Calculated properties

crystal & space group & system & method & result \\
\hline
orthorhombic HfTa$_3$ & No. 65 & (010) facet, 4.7 Å film & GGA-PBEsol & avg. NN distance r$_{NN}$ 2.740 Å; film thickness (nucleus to nucleus) 2.425 Å; minimum atomic pair distance r$_{min}$ 2.660 Å \\
Ta3CN2 & Amm2 & (010) surface, 13.7 Å film & GGA-PBEsol & avg. NN distance r$_{NN}$ 2.059 Å; film thickness (nucleus to nucleus) 12.77 Å; minimum atomic pair distance r$_{min}$ 1.978 Å \\
cubic Cu$_2$O & No. 224 & (111) facet, 7.3 Å film & GGA-PBEsol & avg. NN distance r$_{NN}$ 1.830 Å; film thickness (nucleus to nucleus) 6.170 Å; minimum atomic pair distance r$_{min}$ 1.813 Å \\
α-MgCl2 & R-3m & sheet, 2 layers & PBE+D3(BJ) & avg. NN distance r$_{NN}$ 2.506 Å; vertical distance between the top and bottom atoms 8.643 Å; mean spacing of neighbouring layers 5.883 Å \\